Calculated properties

- wurtzite GaN (space group P63mc), Fe on Ga's site next to Mg on Ga's site, charge 0, spin 2, about Cs symmetry, nucleus: Ga with 4 N at 1.91 to 1.98 Å, 3.21 Å from the atom with the most spin, mean of 2 alike: HSE06 (remark: the sign means little, as η is near 1) ⁶⁹Ga quadrupole coupling constant 11.9 MHz, quadrupole asymmetry parameter 0.98